Simulation summary

gaseous MoCl3(PMe3)2, name: trichlorobis(trimethylphosphine)molybdenum
functional: ωB97X-D3(BJ)
lowest Hirshfeld spin population on one trimethylphosphine ligand: 0.09
highest Hirshfeld spin population on one trimethylphosphine ligand: 0.12

gaseous MoCl(PMe3)2⁻, triplet, anion of: chlorobis(trimethylphosphine)molybdenum
functional: ωB97X-D3(BJ)
lowest Hirshfeld spin population on one trimethylphosphine ligand: 0.01
highest Hirshfeld spin population on one trimethylphosphine ligand: 0.22